Simulation summary

the reaction Ti(NH2)I3* + H* → Ti(NH2)I2* + HI* on N/Ti-terminated TiN(100) was studied in r2SCAN+rVV10//rev-vdW-DF2 (remark: this method puts whole depositions too far uphill), where its reaction energy relative to isolated adsorbed species, without coadsorbate interactions equals 2.20 eV.

Within harmonic transition-state theory on RPBE//rev-vdW-DF2, (CH3)3CNH* → (CH3)3CN* + H* on the Si-terminated tetragonal MoSi2(112) surface is found to have a decadic logarithm of the forward rate coefficient in s⁻¹ at 200 °C of -5.7, a decadic logarithm of the forward rate coefficient in s⁻¹ at 300 °C of -2.5, a decadic logarithm of the forward rate coefficient in s⁻¹ at 400 °C of -0.3 and a log10(k_rev/s⁻¹) at 300 °C, per site at unit coverages of -0.3.

wurtzite Al0.75Sc0.25N with Ga on 16.7% of the cation sites ((0001) film at -2% biaxial strain, one quasi-random Al28Sc12Ga8N48 cell, single domain) was studied in r²SCAN (remark: the same calculation in r2SCAN+rVV10 missed its lab check), where its d33,f along the film normal equals 4.48 pm/V.

Within ωB97M-V/SMD//B3LYP-D4 with no outer waters, [NbO(O2)2(OH)]²⁻ dissolved in water (roughly pentagonal pyramidal, singlet, ligand bound by 4 O; ligand, in any protonation state: peroxide) is found to have a lowest Wiberg bond order from Nb to the ligand's O of 0.61, a highest Wiberg bond order from Nb to the ligand's O of 0.63, a Wiberg bond order between Nb and the oxo ligand of 1.62 and a Nb–OH Wiberg bond index of 0.60.

Within rev-vdW-DF2//r2SCAN+rVV10, Ti(NMe2)4 adsorbed on bare Si(100), with buckled dimers (p(2×2)) (non-dissociative adsorption, θ = 0.85 nm⁻²) (remark: the same calculation in r2SCAN+rVV10 missed its lab check; partly dissociated, with a bond stretched by over 18%) is found to have an Ead (negative values indicate attraction to the surface) of -3.18 eV.

An O atom (neighbours Ga at 1.83 Å (which has 4 O), Ga at 1.92 Å (5 O), Ga at 1.99 Å (3 O); 3.23 Å from the defect) at an O vacancy (charge 0; the missing O was bonded to 3 Ga; nearest metals Ga at 1.6 Å, Ga at 1.6 Å, Ga at 3.0 Å, Ga at 3.1 Å and Ga at 3.8 Å) in Ga2O3 in the amorphous state (1 eV line broadening, absolute energy scale set by the measured peak of ZnO) was studied in r2SCAN with half a core hole (remark: such values missed their lab check; a learned potential made the glass), where its O K-edge onset energy (σ = 0.25 Mb) equals 532.73 eV, its absorption-weighted mean photon energy ⟨E⟩ at the O K edge from 528 to 548 eV equals 538.81 eV, its O K-edge XAS peak position (1st of 2 peaks) equals 536.2 eV and its O K-edge XAS peak position (peak 2 of 2) equals 542.3 eV.

Within transition-state theory on ωB97M-V//PBE0-D3(BJ), the gas-phase reaction Zr(OMe)4 + H2S → Zr(OMe)3(SH) + MeOH (remark: not checked against measurements; the saddle lies below the separated products; the barrier from the reactants' complex may be much higher) is found to have a log10 of the rate per molecule in s⁻¹ at a co-reactant partial pressure of 100 Pa and 200 °C of 1.0, a log10 of the rate per molecule in s⁻¹ at a co-reactant partial pressure of 100 Pa and 300 °C of 1.4 and a log10 of the rate per molecule in s⁻¹ at a co-reactant partial pressure of 100 Pa and 400 °C of 1.7.

the reaction Ni(CH2CHCH2)Cp(g) + SiH4(g) → NiSi(s) + CpH(g) + CH3CHCH2(g) + H2(g) was studied in r2SCAN+rVV10//rev-vdW-DF2 (remark: this method missed its lab check, putting depositions too far uphill), where its ΔE_rxn (electronic) equals -2.13 eV, its free energy change of the reaction at 200 °C, 1 bar of each gas equals -2.68 eV, its free energy change of the reaction at 300 °C, 1 bar of each gas equals -2.81 eV and its free energy change of the reaction at 400 °C, 1 bar of each gas equals -2.95 eV.

interstitial C at the asymmetric 70° grain boundary (10 -6 -4 1)/(8 -6 -2 -9) in hcp Ru (site ranked 69 of 94 from the most stable by a learned potential, 0.99 solute atoms per nm²) was studied in PBEsol + Landauer transport (remark: the same calculation in r2SCAN missed its lab check on pure metals' clean boundaries), where its solute-induced increase in specific grain boundary resistance equals 0.030 fΩ m², its resistance-area product equals 0.792 fΩ m², its mean probability of electron backscattering into the (10 -6 -4 1) grain for incidence from that grain equals 52.6 %, its mean probability of electron backscattering into the (8 -6 -2 -9) grain for incidence from that grain equals 58.3 % and its G/A (Landauer) equals 0.6998 ×10¹⁵ S/m².

an isolated H⁰–Rh⁰ atom pair (ΔE = E_pair − ΣE_atom, lowest electronic state identified) was studied in scalar-relativistic LDA (remark: not checked against measurements), where its E_int at R = 0.25 Å equals 590.5 eV, its E_int at R = 0.3 Å equals 405.7 eV, its E_int at R = 0.35 Å equals 285.8 eV, its E_int at R = 0.4 Å equals 203.5 eV, its E_int at R = 0.45 Å equals 145.9 eV and its E_int at R = 0.5 Å equals 105.5 eV.

Within r2SCAN+rVV10, graphene-adsorbed MoCl5 (free-standing sheet, no substrate) (non-dissociative adsorption, θ = 0.77 nm⁻²) is found to have an adsorbate net charge from Bader analysis of -0.37 e, an adsorption-induced work function change of 1.38 eV and an adsorbate spin magnetic moment from Hirshfeld partitioning (absolute value) of 1.38 Bohr magnetons.

TiSi2 in Fddd (C54 structure, axes b < a < c, in biaxial tension in (010), equal strains in the plane, free along its normal) was studied in r²SCAN, where its ΔV/V0 at 0.8% biaxial strain equals 1.4 %, its ΔV/V0 at 2% biaxial strain equals 3.4 %, its ΔV/V0 at 4% biaxial strain equals 6.9 %, its ΔV/V0 at 6% biaxial strain equals 10.4 % and its ΔV/V0 at 8% biaxial strain equals 13.9 %.